DFT results

- intermetallic Ta2NbW3Mo6 (Immm, #71), (0 0 1) slab, 13.4 Å film: HSE06 workfunction 4.63 eV
- intermetallic PtPd5 (C2/m, #12), (0 1 0) slab, 16.5 Å film: HSE06 workfunction 5.02 eV
- EuCrO3, (001) film, about 8 Å thick, with S for the outermost O: PBEsol workfunction 5.61 eV
- scandium titanium boride Sc2TiB6 (P6/mmm, #191), (10-10) slab, 4.6 Å film: HSE06 workfunction 4.07 eV
- CuAl4 (I4/mmm), (110) surface, 8.0 Å film: PBEsol workfunction 4.42 eV
- intermetallic Ti3MoRh2 (P4/mmm, #123), (1 1 0) slab, 6.6 Å film: PBEsol workfunction 4.45 eV
- nickel zinc oxide Ni4ZnO5, thin film exposing the (001) face, about 7 Å thick ({110} on the underlying cubic axes), with Fe for the outermost Ni: PBEsol workfunction 4.13 eV
- intermetallic Ta3W5 (P4/mmm, #123), (1 1 0) slab, 9.0 Å film: HSE06 workfunction 4.81 eV
- V7Cr (I4/mmm), (100) surface, 10.4 Å film: PBEsol workfunction 4.87 eV
- barium palladium germanide BaPdGe2 (R-3m, #166), (11-20) slab, 6.4 Å film: PBEsol workfunction 3.40 eV
- Ta2WMo2S10, neutral W-on-Ta antisite (site 1 of 2) in a sheet, 30-atom cell: r2SCAN+D3(BJ) workfunction 5.97 eV
- intermetallic Sc5IrNi4 (P4/mmm, #123), (1 1 0) slab, 6.6 Å film: r2SCAN workfunction 3.74 eV